At the r2SCAN+SOC level, a neutral vacancy on the tantalum sublattice (V(Ta)) (site 3 of 3) in As3MoPTa3 in No. 8 (supercell size: 24 atoms, reference: pure elements) (remark: doubtful: it includes the strain energy of another functional's geometry) shows a formation energy of 2.4 eV. According to MACE-MPA-0 (machine-learned potential), the (110) surface of TaPt in Cmcm (10.8 Å film) has a surface energy of 2.0 J/m2. According to r2SCAN+D3(BJ), a neutral Zr vacancy (site 1 of 2) in Zr3MoRu2Si3 in Cm (27-atom cell, from the pure elements) has a formation energy of 5.2 eV. At the vdW-DF2 level, a (110)-oriented surface of InZnZr2 in No. 47 (7.4 Å thick film) shows a density of states within about 0.2 eV of the Fermi level of 1.302 states/eV per atom.